Relaxed structures from a DFT study of the aqueous equilibrium [WO(OH)3(H2O)2] + C2H4O2 ⇌ [WO(C2H3O2)(OH)2(H2O)2] + H2O; ligand, in any protonation state: acetate

They can include metastable forms and fragments. Learned potentials proposed many of the starting structures.

A dissolved species (2 C, 9 H, 7 O and 1 W atoms, doublet), relaxed in B3LYP-D4 in a continuum of water:
19
pbc="F F F"
W -1.41 -0.36 -0.25
O 0.533 -0.976 0.202
C 1.454 -0.481 0.973
C 2.718 -1.29 1.061
O 1.32 0.592 1.594
H 2.474 -2.313 1.384
H 3.165 -1.363 0.057
H 3.433 -0.834 1.756
O -0.027 1.088 -1.547
O -2.798 0.648 -1.194
O -1.089 1.309 1.077
O -1.268 -1.533 -1.801
O -2.266 -1.302 0.91
H 0.698 1.538 -1.081
H -0.525 1.791 -1.995
H -3.071 1.489 -0.792
H -0.121 1.238 1.377
H -1.248 2.204 0.733
H -1.972 -1.444 -2.464

A dissolved species (2 C, 7 H, 6 O and 1 W atoms, doublet), relaxed in B3LYP-D4 in a continuum of water:
16
pbc="F F F"
W 0.208 1.219 1.007
O -0.475 0.112 -0.703
C -0.068 -0.911 -1.315
C -0.771 -1.386 -2.538
O 0.975 -1.571 -0.935
H -0.302 -0.885 -3.403
H -1.83 -1.103 -2.505
H -0.647 -2.469 -2.66
O 1.672 -0.133 0.979
O -1.683 1.111 1.462
O 0.686 1.498 2.873
O 0.612 2.699 0.223
H 1.397 -1.109 -0.104
H 2.155 -0.321 1.8
H -1.947 1.347 2.366
H 0.018 1.9 3.453

A dissolved species (2 C, 7 H, 6 O and 1 W atoms, doublet), relaxed in B3LYP-D4 in a continuum of water:
16
pbc="F F F"
W -0.876 0.177 -1.04
O 0.06 0.371 0.738
C 1.326 0.358 1.104
C 1.544 0.658 2.56
O 2.249 0.105 0.326
H 1.067 1.618 2.813
H 1.052 -0.121 3.164
H 2.614 0.691 2.796
O -1.806 -0.699 -2.746
O 0.738 -0.54 -1.832
O -2.248 -0.818 -0.075
O -1.223 1.829 -1.382
H -1.259 -1.095 -3.447
H -2.604 -1.248 -2.639
H 1.51 -0.416 -1.229
H -2.144 -0.87 0.89

A dissolved species (2 C, 7 H, 6 O and 1 W atoms, doublet), relaxed in B3LYP-D4 in a continuum of water:
16
pbc="F F F"
W 0.861 0.58 -1.173
O -0.281 -0.422 0.189
C -0.001 -1.151 1.25
C -1.208 -1.737 1.927
O 1.149 -1.339 1.654
H -1.767 -2.353 1.205
H -1.876 -0.92 2.244
H -0.917 -2.342 2.793
O -1.093 1.321 -1.625
O 1.497 2.381 -1.576
O 2.359 0.495 0.045
O 1.246 -0.472 -2.474
H -1.277 2.239 -1.894
H -1.86 0.988 -1.126
H 0.956 2.935 -2.162
H 2.212 -0.203 0.725

A dissolved species with 12 outer waters (2 C, 33 H, 19 O and 1 W atoms, doublet), relaxed in B3LYP-D4 in a continuum of water:
55
pbc="F F F"
W -1.142 -1.003 1.329
O 0.804 -1.795 1.358
C 1.906 -1.382 1.884
C 3.108 -2.253 1.649
O 1.995 -0.306 2.52
H 3.4 -2.149 0.591
H 3.947 -1.952 2.287
H 2.85 -3.308 1.818
O -0.096 0.331 -0.163
O -2.743 0.055 0.803
O -0.484 0.64 2.557
O -1.394 -2.197 -0.185
O -1.712 -1.909 2.682
H 0.734 0.854 -0.001
H -0.671 0.8 -0.808
H -2.839 0.902 1.269
H 0.498 0.516 2.67
H -0.651 1.574 2.226
H -2.226 -2.195 -0.725
O -0.873 3.123 1.743
H -1.224 3.289 0.824
H -1.439 3.633 2.342
O -3.516 -2.288 -1.91
H -3.044 -1.763 -2.59
H -4.163 -1.676 -1.488
O 2.645 -0.397 -1.777
H 2.574 0.342 -1.138
H 2.967 0.008 -2.596
O 4.37 0.834 3.405
H 4.775 1.193 2.602
H 3.553 0.386 3.088
O -1.692 -0.865 -3.525
H -1.589 -0.771 -4.483
H -0.855 -1.278 -3.19
O -5.115 -0.691 -0.314
H -4.296 -0.387 0.151
H -5.496 0.111 -0.701
O 1.748 -4.466 -1.908
H 1.295 -3.603 -2.062
H 2.533 -4.434 -2.474
O -2.196 1.145 -1.734
H -2.603 0.669 -0.98
H -2.059 0.478 -2.448
O -1.667 3.641 -0.772
H -1.829 2.787 -1.237
H -0.914 4.043 -1.232
O 0.425 -2.04 -2.23
H 1.141 -1.395 -2.025
H -0.15 -2.076 -1.424
O 2.261 1.516 0.288
H 2.419 1.061 1.134
H 2.123 2.468 0.532
O 1.657 4.045 1.081
H 0.773 3.806 1.444
H 2.18 4.33 1.845

A dissolved species with 12 outer waters (2 C, 33 H, 19 O and 1 W atoms, doublet), relaxed in B3LYP-D4 in a continuum of water:
55
pbc="F F F"
W -0.752 -0.703 0.627
O 1.183 -1.401 1.162
C 2.098 -0.893 1.922
C 3.24 -1.806 2.271
O 2.06 0.283 2.347
H 2.844 -2.71 2.76
H 3.739 -2.13 1.344
H 3.96 -1.306 2.929
O 0.544 0.266 -0.971
O -2.238 0.141 -0.334
O -0.253 1.168 1.543
O -0.778 -2.224 -0.582
O -1.552 -1.295 2.047
H 1.517 0.388 -0.859
H 0.207 1.049 -1.475
H -2.605 0.962 0.076
H 0.684 1.083 1.876
H -0.365 2.016 1.024
H -1.138 -2.116 -1.493
O 1.436 -2.073 -3.69
H 1.87 -2.122 -2.801
H 1.781 -1.261 -4.092
O -3.006 0.92 3.319
H -2.314 1.387 3.847
H -2.552 0.134 2.959
O -2.551 -4.034 -4.643
H -3.117 -3.716 -5.364
H -1.936 -4.648 -5.073
O -1.276 -1.942 -3.313
H -0.308 -1.991 -3.506
H -1.696 -2.68 -3.808
O -0.773 3.351 0.144
H -0.685 3.107 -0.809
H -0.256 4.16 0.27
O -1.095 2.285 4.777
H -0.858 3.092 4.296
H -0.256 1.764 4.829
O -2.437 0.522 -2.997
H -2.017 -0.317 -3.3
H -2.479 0.377 -2.017
O -0.536 2.31 -2.378
H -0.04 2.678 -3.124
H -1.249 1.727 -2.761
O -3.3 2.355 0.956
H -3.187 1.927 1.839
H -2.491 2.885 0.813
O 3.264 0.502 -0.803
H 3.625 0.816 0.041
H 3.681 1.056 -1.482
O 1.172 0.743 4.971
H 1.878 1.15 5.496
H 1.57 0.584 4.09
O 2.674 -2.23 -1.24
H 3.057 -1.335 -1.136
H 2.011 -2.256 -0.525
